Computed values

| formula | case | method | result |
|---|---|---|---|
| wurtzite AlN | Ge-Ti pair (GeAl–TiAl), charge -1, spin 1/2, about Cs symmetry, nucleus: Al with 4 N at 1.80 to 1.91 Å, 3.05 Å from the atom with the most spin, mean of 2 alike | hybrid DFT (HSE06) | ²⁷Al C_Q -6.52 MHz; quadrupole asymmetry parameter 0.73; local spin population from Voronoi analysis 0.002 electrons |
| α-Al2O3 | Ca-N pair (CaAl–NO), charge -1, spin 1/2, about C1 symmetry, nucleus: Al with 5 O at 1.88 to 1.97 Å and 1 N at 1.96 Å, 1.96 Å from the atom with the most spin | PBEsol on HSE06 geometries | ²⁷Al C_Q -5.46 MHz; local spin population from Voronoi analysis -0.001 electrons |